Simulation summary

[DFT (r2SCAN)] amorphous In-Ga-O with In:Ga = 1:5, O atom (neighbours Ga at 1.85 Å (which has 3 O), Ga at 1.93 Å (5 O), Ga at 2.04 Å (6 O); 3.45 Å from the defect) at interstitial H (charge 0; as a hydroxyl; nearest metals Ga at 2.1 Å, Ga at 2.4 Å, In at 2.7 Å, Ga at 2.7 Å and Ga at 3.3 Å) (remark: a learned potential made the glass; this form is never the stable one in HSE06): s contribution to the local spin moment in the PAW sphere = 0.006 electrons, atomic p spin population (PAW sphere) = 0.057 electrons
[r2SCAN+rVV10] silicon-rich hydrogenated amorphous silicon nitride (SiN:H) with 13% H (modelled as Si52N56H16), reaction Si-Si + HF → Si-F + H-Si of one molecule with one Si-Si bond, at one 2.44 Å bond picked for a low product, with the attacked Si bonded to 3 N and 1 Si, and the leaving Si to 3 N and 1 Si at angles of 90°, 114° and 119° to the bond (remark: not checked against measurements; the glass is a bond-switching model): insertion energy of the intact molecule from the gas phase to a site beside the bond in the empty glass = 0.78 eV
[r2SCAN+rVV10 on r2SCAN geometries] interstitial Mg in amorphous Si3N4, EF at midgap (remark: not checked against measurements; a learned potential made the glass; no lower charge was tried; the guest binds to a flaw of the glass in some cells): ground-state charge state = 0.00 e
[DFT (r2SCAN)] β-trisilicon tetranitride [P6_3/m], defect pair of O incorporated on the N sublattice and P incorporated on the Si sublattice, charge -2, C1 symmetry, atom: the defect's O, with 2 Si as neighbours: Si–O–Si bond angle = 132 deg
[CCSD(T)//ωB97X-D3(BJ)] the gas-phase dissociative ionization e⁻ + AlCl3 → AlCl2⁺ + Cl + 2 e⁻ (remark: not checked against measurements): 0 K thermochemical limit for the reaction = 12.79 eV
[ωB97M-V//ωB97X-D3(BJ)] fragmentation of gaseous B(CF3)Cl2⁺ to B(CF3)Cl⁺ and a neutral Cl atom (remark: not checked against measurements): dissociation energy (T = 0 K) = 2.16 eV
[transition-state theory on optB88-vdW//r2SCAN+rVV10] clean (0001) facet of Ru, reaction Ru(EtCp)2 → C14H17Ru* + H* (by C-H scission; Ru(EtCp)2 = bis(ethylcyclopentadienyl)ruthenium) at a full inhibitor layer of methanethiol (bound by MeSH → CH3S* + ½ H2; 6.3 per nm²), 1.57 nm² periodic slab, gas held at 10 Pa (remark: not checked against measurements; a spectator ligand has slipped on or left its metal; the inhibitors move aside, over an unknown barrier; with estimated vibrations): Arrhenius Ea of the reaction from the adsorbed state at 250 °C = 3.27 eV, log10[k(250 °C)/s⁻¹] for the adsorbed precursor state reacting = -18.7, base-10 logarithm of the reverse rate coefficient in s⁻¹ at 250 °C = 11.2, log10 of the reactive sticking coefficient at 250 °C = -31.5
[HSE06-D3(BJ)//r2SCAN+rVV10] H-covered Si(001)-2×1, strained by −3.0% in its plane, reaction Sn (second layer) + Si (top layer) → Sn (top layer) + Si (second layer) (direct exchange between the top two layers; the two bonded atoms swap places directly, with no adatom or vacancy to help), 2.22 nm² cell (remark: not checked against measurements): energy of reaction = -0.07 eV
[hybrid DFT (HSE06)] oxygen-vacancy–fluorine complex near the interface of an amorphous Al2O3 film on amorphous InGaZnO4, 5.1 Å deep in a-Al2O3, measured from interface 2 (remark: one site in one model; not checked against measurements): dissociation energy for release of a free F atom, defect charge q = +1 in both initial and final states = 6.67 eV
[PBE0-D3(BJ)//ωB97X-D3(BJ)] the gas-phase dissociative electron attachment e⁻ + SiMeI3 → SiMeI2⁻ + I (remark: not checked against measurements): 0 K thermochemical limit for the reaction = 0.55 eV
[r2SCAN+rVV10] monoclinic HfO2, space group P21/c, doped with manganese (9.38% of cation sites) and containing 4.69% compensating oxygen vacancies, σ = 0, single SQS configuration, Hf29Mn3O61: lattice parameter β of the monoclinic cell = 99.1 deg, volume per cation site = 34.25 Å3, spin-only net moment per cell, calculation started from ferromagnetic alignment = 15 μB
[r2SCAN-D4//ωB97X-D3(BJ)] Cl-atom loss on electron ionization of gaseous GeHCl (products: GeH⁺ + Cl + 2 e⁻) (remark: not checked against measurements): 0 K thermochemical limit for the reaction = 12.07 eV
[rev-vdW-DF2] reaction W(N(CH3)2)2* + H* → W(N(CH3)2)* + HN(CH3)2* on Si-terminated tetragonal WSi2(112) (remark: this method missed its lab check; only an estimate, as no saddle converged): activation energy relative to the separately adsorbed reactants = 1.48 eV
[rev-vdW-DF2] CoCp adsorbed on Si-terminated CoSi2(111) precovered with 2.0 Co(Cp) per nm², in-plane cell area 1.49 nm²: shortest Co–Si bond length between adsorbate and surface = 2.50 angstrom, shortest bond from adsorbate Co to surface Co = 2.73 angstrom, intramolecular Co–C bond length of the adsorbed species = 2.09 angstrom, C–C bond distance in the adsorbate = 1.43 angstrom
[r2SCAN+rVV10] bare a-HfO2, etch step CH3F(g) → CH3 (on 1 O) + F (on 1 Hf) (CH3F breaking its C-F bond), surface area of 1.19 nm² per cell (remark: not checked against measurements; one patch of a glass that a learned potential made): reaction barrier with respect to the adsorbed reactant = 1.04 eV, TS energy relative to separated reactants = -0.02 eV, reverse activation energy = 1.94 eV
[HSE06 (relaxed in HSE06)] an interstitial N2 molecule in amorphous InGaZnO4 (cooled at 270 K/ps), at a site beside a void where it rests at charge 0 as an N2 molecule, with N bonded to In at 2.62 Å, and N bonded to no metal, Fermi level at the conduction band minimum, against N2 gas (remark: a learned potential made the glass; not checked against measurements; without dispersion; one site in one model): ΔEf (charge 0) = 0.67 eV
[PBEsol + Boltzmann transport with a constant mean free path] GeP3 (germanium triphosphide) [R-3m], r2SCAN-optimized geometry (remark: not checked against measurements): three-axis average of the transverse orbital MR at a field-mean free path product of 100 T nm = 0.79 %, three-axis average of the transverse orbital MR at a field-mean free path product of 1000 T nm = 27 %, three-axis-averaged longitudinal orbital magnetoresistance at Bλ = 100 T·nm = 0.42 %, three-axis-averaged longitudinal orbital magnetoresistance at Bλ = 1000 T·nm = 16 %
[ωB97M-V//ωB97X-D3(BJ)] gas-phase dissociation SiMe3Et⁺ → SiMe3⁺ + C2H5 (remark: not checked against measurements): dissociation energy (T = 0 K) = 1.08 eV
[DFT-PBEsol] an α-In2Se3-type monolayer of In2S3, at -2% biaxial strain, in a form with sixfold metals and the middle anion moved along a lattice vector, on the polar form's lattice (remark: not checked against measurements): energy relative to the polar phase = -84.62 meV per 5-atom cell
[DFT (r2SCAN)] SiC [P63mc], slip by 1/3[1-100] on (0001), 6H polytype, in the glide set, with 10×10²⁰ free holes per cm³: slip vector magnitude = 1.777 angstrom
[r2SCAN+rVV10//rev-vdW-DF2] Rh(CH2CHCH2)2(a) → Rh(CH2CHCH2)(a) + CH2CHCH2(a), RhAl(110), Al/Rh termination (remark: this method puts whole depositions too far uphill): surface reaction energy ΔE, each adsorbate in its own cell = 0.16 eV
[r2SCAN-D4//ωB97X-D3(BJ)] gas-phase dissociative electron attachment e⁻ + SiH(OEt)2 → Si(OEt)2⁻ + H (remark: not checked against measurements): 0 K thermochemical limit for the reaction = 1.95 eV
[a mean-field microkinetic model on r2SCAN+rVV10//rev-vdW-DF2 (worse than guessing on published processes)] thermal ALD of CoSi on Co/Si-terminated CoSi(100) from CoCl2, then SiH3N(CH3)2, doses: 10 Pa for 2 s then 100 Pa for 10 s, with 5 s purges (remark: this model missed its lab check; growth from the precursor alone may be false; some by-products' volatility is assumed; saturation is unsure, as dense layers rebuild the surface; the slab's lower magnetic state isn't used; self-limited growth, off the film's composition, with solid C favoured; the amount may depend on the film's assumed reach): net growth per cycle (GPC) of Co at 400 °C = 12 atoms/nm², net growth per cycle (GPC) of Si at 400 °C = 23 atoms/nm²
[DFT (r2SCAN)] alpha-Al2O3 [R-3c], C on Al's site next to a vacancy of Al, charge -3, C3 symmetry, local vibrational mode: the highest of 2, 2-fold degenerate (remark: its lab check passed, but had no case like this): Δω_harm (¹²C→¹³C at defect C) = -31.5 cm⁻¹